DFT results

C54-TiSi₂ grain boundary (asymmetric, (1̄ 3 1̄)/(2̄ 0 1), 67° misorientation), cell axes named in order of increasing length, a, b, c | RPBE (remark: not checked against measurements) | grain-boundary energy γGB: 1.14 J m⁻²
hcp-Ru symmetric tilt GB, GB plane (505̄1), tilt axis [12̄10] | GGA-PBEsol (remark: the same calculation in r2SCAN missed its lab check) | grain-boundary energy, γGB: 1.769 J m⁻²
Cu (fcc) Σ=5 symmetric tilt GB, GB plane (210), rotation axis [001] | r²SCAN (remark: this method missed its lab check) | grain-boundary energy, γGB: 0.998 J m⁻² | GB excess volume per unit area: 0.35 angstrom
Σ35 (513)[11-2] symmetric tilt grain boundary in fcc Au | r²SCAN (remark: this method missed its lab check) | grain-boundary energy γGB: 0.399 J m⁻² | excess volume per area, ΔV/A: 0.33 angstrom
asymmetric 54.0° grain boundary (-2 -11 8)/(-4 -1 2) (Σ63) in CsCl-type NiAl | r²SCAN (remark: not checked against measurements; may depend on the cell's size) | grain-boundary energy γGB: 1.19 J m⁻²
fcc Rh Σ17 [001](530) symmetric tilt GB | GGA-PBEsol (remark: the same calculation in r2SCAN missed its lab check) | grain-boundary energy, γGB: 1.754 J m⁻²
hcp-Os symmetric tilt GB, GB plane (202̄5), tilt axis [12̄10] | GGA-PBEsol (remark: the same calculation in r2SCAN missed its lab check; a lower structure may exist; may depend on the cell's size) | grain-boundary energy, γGB: 2.007 J m⁻²
Σ3 (552)/(112)[11̄0] ATGB of CsCl-type RhAl | RPBE (remark: not checked against measurements) | grain-boundary energy, γGB: 1.379 J m⁻²
the Σ11 (110) twist grain boundary in fcc Al | RPBE (remark: the same calculation in r2SCAN missed its lab check) | grain-boundary energy, γGB: 0.514 J m⁻²
Σ13 (510)[001] symmetric tilt grain boundary in diamond-cubic C | GGA-PBEsol (remark: not checked against measurements; a lower structure may exist) | grain-boundary energy, γGB: 3.941 J m⁻²
the Σ65 (970)[001] symmetric tilt grain boundary in bcc W | r²SCAN (remark: this method missed its lab check) | grain-boundary energy γGB: 2.039 J m⁻² | excess volume per area, ΔV/A: 0.17 angstrom
rock-salt TiN Σ3 (557̄)/(1̄1̄3)[11̄0] asymmetric tilt grain boundary | GGA-PBEsol (remark: not checked against measurements) | grain-boundary energy, γGB: 2.586 J m⁻²
twin boundary on (325̄1) in WC-type TaN | RPBE (remark: not checked against measurements) | grain-boundary energy, γGB: 2.548 J m⁻²
the Σ11 (77-1)/(-5-57)[1-10] asymmetric tilt grain boundary in fcc Ag | RPBE (remark: the same calculation in r2SCAN missed its lab check; a lower structure may exist; may depend on the cell's size) | grain-boundary energy, γGB: 0.346 J m⁻²
Σ43 (556)[1-10] symmetric tilt grain boundary in bcc Nb | RPBE (remark: the same calculation in r2SCAN missed its lab check; a lower structure may exist) | grain-boundary energy, γGB: 1.231 J m⁻²
(21-34) twin boundary in WC-type WC | r²SCAN (remark: not checked against measurements) | grain-boundary energy γGB: 4.12 J m⁻² | excess volume per area, ΔV/A: 0.21 angstrom
(111)/[11̄0] symmetric tilt GB of rutile TiO₂ | r²SCAN (remark: not checked against measurements; may depend on the cell's size) | grain-boundary energy, γGB: 0.684 J m⁻² | GB excess volume per unit area: 0.03 angstrom
Σ5 (001) twist grain boundary in rock-salt MgO | r²SCAN (remark: not checked against measurements) | grain-boundary energy, γGB: 1.830 J m⁻² | GB excess volume per unit area: 0.56 angstrom
fcc Ir Σ17 [001](530) symmetric tilt GB | GGA-PBEsol (remark: the same calculation in r2SCAN missed its lab check) | grain-boundary energy, γGB: 2.084 J m⁻²
Σ31 (7-32)[11-2] symmetric tilt grain boundary in diamond-cubic Si | GGA-PBEsol (remark: not checked against measurements; may depend on the cell's size) | grain-boundary energy, γGB: 0.689 J m⁻²
Σ73 (1 1 12)[1-10] symmetric tilt grain boundary in bcc Ta | r²SCAN (remark: this method missed its lab check) | grain-boundary energy γGB: 0.966 J m⁻² | excess volume per area, ΔV/A: 0.05 angstrom
(021) twin plane in monoclinic HfO₂ | r²SCAN (remark: not checked against measurements) | grain-boundary energy, γGB: 1.268 J m⁻² | GB excess volume per unit area: 0.18 angstrom
C11b MoSi₂ (307)[010] symmetric tilt grain boundary | GGA-PBEsol (remark: not checked against measurements) | grain-boundary energy, γGB: 1.695 J m⁻²
(503) boundary between β-Sn grains tilted symmetrically about [010] | RPBE (remark: the same calculation in r2SCAN missed its lab check; may depend on the cell's size; the boundary is a wide layer; sensitive to the k-points) | grain-boundary energy, γGB: 0.161 J m⁻²